Computed values

When vaterite-type yttrium borate (space group C2/c, monoclinic) is calculated with r2SCAN+U ΔSCF, scaled to measurement, the estimated energy of Ce³⁺'s lowest 4f-5d absorption is 3.42 eV.

When rhombohedral Sr3LuScO6 (space group R-3c, rhombohedral) is calculated with PBEsol, at the ground state's structure, the estimated depth of Ce³⁺'s 5d level below the conduction band is 0.88 eV.